Calculations on MgSnZn in No. 186 with LDA yield a V/N of 20.6 A^3/atom.

Calculations on CsF6Os in No. 166 (constrained to the FrOsF6 lattice) with HSE06 (remark: doubtful: two programs disagree under PBEsol) yield a mean Cs-site bond distance (CN = 12) of 3.366 Å.

Calculations on Ca3N6W2 in No. 139 with LDA yield a calculated Eg of 0.00 eV.

Calculations on Co2N in No. 58 (applied [010]–[100] shear of +5.4%) with r2SCAN yield an average DOS within approximately ±0.2 eV of the Fermi level of 0.792 states/eV per atom, a strain energy of 12.34 meV per atom and a shear stress τ of 8.256 GPa.